Within HISS + one-dimensional multiphonon theory with HSE06 coupling, Na_Mg in periclase (MgO) (net spin 1 μB at charge 0 and 0 μB at charge -1) (remark: from an extrapolated curve; near or past the s-wave limit, so it only shows fast capture; such values missed their lab check badly, and real capture can be far faster) is found to have a hole trapping cross-section at 300 K, direct multiphonon mechanism, trap charge -1 before capture of 3.1e-13 cm².

Within HISS + one-dimensional multiphonon theory with HSE06 coupling, Ni_Ga in zinc-blende GaP [F-43m, No. 216] (net spin 3 μB at charge 0 and 2 μB at charge -1) (remark: the carrier changes its orbital on the way; a real capture probably passes through an excited state; from an extrapolated curve; such values missed their lab check badly, and real capture can be far faster) is found to have a hole trapping cross-section at 300 K, direct multiphonon mechanism, trap charge -1 before capture of 5.3e-14 cm².

Within HSE06 + one-dimensional multiphonon theory, N on O's site next to interstitial H in β-Ga2O3 [C2/m] (on the O site with 3 Ga neighbours at a mean 1.87 Å, net spin 1 μB at charge +1 and 0 μB at charge 0, in a metastable form at charge 0) (remark: one charge is never the lowest (negative U); the host also self-traps holes; such values missed their lab check badly, and real capture can be far faster) is found to have a hole trapping cross-section at 300 K, direct multiphonon mechanism, trap charge 0 before capture of 1.2e-20 cm², a hole trapping cross-section at 150 K, direct multiphonon mechanism, trap charge 0 before capture of 3e-21 cm², a hole trapping cross-section at 450 K, direct multiphonon mechanism, trap charge 0 before capture of 6.5e-20 cm², a direct multiphonon rate coefficient for hole capture at T = 300 K into the defect with initial charge q = 0 of 7.1e-14 cm³/s and a local Arrhenius activation energy of the cross-section for capturing a hole at charge 0, near 300 K of 0.09 eV.

Within HISS + one-dimensional multiphonon theory with HSE06 coupling, Mg_Al in theta-Al2O3 (on the Al site with 6 O neighbours at a mean 1.93 Å, net spin 2 μB at charge +1 and 1 μB at charge 0) (remark: from an extrapolated curve; near or past the s-wave limit, so it only shows fast capture; such values missed their lab check badly, and real capture can be far faster) is found to have a hole trapping cross-section at 300 K, direct multiphonon mechanism, trap charge 0 before capture of 4.4e-15 cm².

The Fe_Ga–Va_N center in wurtzite GaN [P6_3mc, No. 186] (net spin 4 μB at charge +2 and 5 μB at charge +1) was studied in HISS + one-dimensional multiphonon theory with HSE06 coupling (remark: from an extrapolated curve; such values missed their lab check badly, and real capture can be far faster), where its hole trapping cross-section at 300 K, direct multiphonon mechanism, trap charge +1 before capture equals 4.8e-18 cm².

Re on Sn's site in rutile SnO2 [P42/mnm] (net spin 2 μB at charge +1 and 3 μB at charge 0) was studied in HISS + one-dimensional multiphonon theory with HSE06 coupling (remark: from an extrapolated curve; such values missed their lab check badly, and real capture can be far faster), where its hole trapping cross-section at 300 K, direct multiphonon mechanism, trap charge 0 before capture equals 2.5e-24 cm².

Within DD-r2SCAN + one-dimensional multiphonon theory with HSE06 coupling, the C_Si–Ge_Si center in β-N4Si3 (net spin 1 μB at charge +1 and 0 μB at charge 0, in a metastable form at charge 0) (remark: one vibration describes it poorly; from an extrapolated curve; such values missed their lab check badly, and real capture can be far faster) is found to have a hole trapping cross-section at 300 K, direct multiphonon mechanism, trap charge 0 before capture of 7.1e-15 cm².

Within HSE06 + one-dimensional multiphonon theory, the N_O–Va_O center in cubic In2O3 (net spin 1 μB at charge +2 and 0 μB at charge +1, in a metastable form at charge +2) (remark: one charge is never the lowest (negative U); other routes probably dominate; such values missed their lab check badly, and real capture can be far faster) is found to have a σn(T = 300 K) for direct multiphonon capture of an electron at a defect of charge +2 of 4e-16 cm², a σn(T = 150 K) for direct multiphonon capture of an electron at a defect of charge +2 of 3e-16 cm², a σn(T = 450 K) for direct multiphonon capture of an electron at a defect of charge +2 of 4.8e-16 cm², an electron trapping coefficient at 300 K via direct multiphonon emission, trap charge state +2 prior to capture of 1e-08 cm³/s and a thermal activation energy of σn near 300 K, electron capture at q = +2 of 0.01 eV.

Al on Y's site in cubic Y2O3 [Ia-3] (on the Y site with 6 O neighbours at a mean 2.28 Å, net spin 0 μB at charge 0 and 1 μB at charge -1) was studied in HSE06 + one-dimensional multiphonon theory (remark: such values missed their lab check badly, and real capture can be far faster), where its σn(T = 300 K) for direct multiphonon capture of an electron at a defect of charge 0 equals 8e-16 cm², its σn(T = 150 K) for direct multiphonon capture of an electron at a defect of charge 0 equals 1e-16 cm², its σn(T = 450 K) for direct multiphonon capture of an electron at a defect of charge 0 equals 2.2e-15 cm², its electron trapping coefficient at 300 K via direct multiphonon emission, trap charge state 0 prior to capture equals 1.3e-08 cm³/s and its thermal activation energy of σn near 300 K, electron capture at q = 0 equals 0.07 eV.

The Hf_In–Va_Ga center in GaInO4Zn [P2/m, No. 10] (with its cations ordered, on the In site with 6 O neighbours at a mean 2.19 Å, net spin 0 μB at charge +2 and 1 μB at charge +1, in a metastable form at charge +2 and +1) was studied in DD-r2SCAN + one-dimensional multiphonon theory with HSE06 coupling (remark: the same atoms are lower as another defect; the spin is unsure; may be a broken-symmetry spin state; the carrier's state changes on the way, so the curve is extrapolated; the carrier changes its orbital on the way; from an extrapolated curve; other routes probably dominate; depends on where the coupling is taken; such values missed their lab check badly, and real capture can be far faster), where its σn(T = 300 K) for direct multiphonon capture of an electron at a defect of charge +2 equals 4.3e-20 cm².

Within HISS + one-dimensional multiphonon theory with HSE06 coupling, the As_Si–Zr_Si center in α-quartz O2Si [P3_221, No. 154] (net spin 1 μB at charge 0 and 0 μB at charge -1) (remark: one charge is never the lowest (negative U); from an extrapolated curve; other routes probably dominate; such values missed their lab check badly, and real capture can be far faster) is found to have a hole trapping cross-section at 300 K, direct multiphonon mechanism, trap charge -1 before capture of 3.7e-22 cm².

Within HISS + one-dimensional multiphonon theory with HSE06 coupling, C on O's site next to Si on Hf's site in monoclinic HfO2 [P21/c] (on the O site with 4 Hf neighbours at a mean 2.20 Å, net spin 0 μB at charge +2 and 1 μB at charge +1, in a metastable form at charge +2) (remark: it has rearranged away from the named sites; one charge is never the lowest (negative U); the host also self-traps holes; such values missed their lab check badly, and real capture can be far faster) is found to have a hole trapping cross-section at 300 K, direct multiphonon mechanism, trap charge +1 before capture of 6.7e-23 cm².

The O_C–Sc_Si center in 4H-CSi [P6_3mc, No. 186] (on the hexagonal site of C and the quasi-cubic site of Si, net spin 0 μB at charge +1 and 1 μB at charge 0) was studied in r2SCAN + one-dimensional multiphonon theory with HSE06 coupling (remark: such values missed their lab check badly, and real capture can be far faster), where its hole trapping cross-section at 300 K, direct multiphonon mechanism, trap charge 0 before capture equals 1.2e-19 cm².

Within HISS + one-dimensional multiphonon theory with HSE06 coupling, F on O's site in monoclinic ZrO2 [P21/c] (on the O site with 3 Zr neighbours at a mean 2.09 Å, net spin 0 μB at charge +1 and 1 μB at charge 0) (remark: from an extrapolated curve; near or past the s-wave limit, so it only shows fast capture; such values missed their lab check badly, and real capture can be far faster) is found to have a σn(T = 300 K) for direct multiphonon capture of an electron at a defect of charge +1 of 1e-13 cm².

Within HSE06 + one-dimensional multiphonon theory, Se on Si's site next to interstitial Cl in diamond cubic Si [Fd-3m] (net spin 0 μB at charge +1 and 1 μB at charge 0) (remark: it has rearranged away from the named sites; depends on the cell's size; from an extrapolated curve; other routes probably dominate; near or past the s-wave limit, so it only shows fast capture; such values missed their lab check badly, and real capture can be far faster) is found to have a σn(T = 300 K) for direct multiphonon capture of an electron at a defect of charge +1 of 1.2e-13 cm², a σn(T = 150 K) for direct multiphonon capture of an electron at a defect of charge +1 of 1.9e-13 cm², a σn(T = 450 K) for direct multiphonon capture of an electron at a defect of charge +1 of 9.3e-14 cm², an electron trapping coefficient at 300 K via direct multiphonon emission, trap charge state +1 prior to capture of 2.5e-06 cm³/s and a thermal activation energy of σn near 300 K, electron capture at q = +1 of -0.02 eV.

Te_O in wurtzite OZn (net spin 1 μB at charge +1 and 0 μB at charge 0) was studied in HISS + one-dimensional multiphonon theory with HSE06 coupling (remark: from an extrapolated curve; depends on where the coupling is taken; such values missed their lab check badly, and real capture can be far faster), where its hole trapping cross-section at 300 K, direct multiphonon mechanism, trap charge 0 before capture equals 1.8e-17 cm².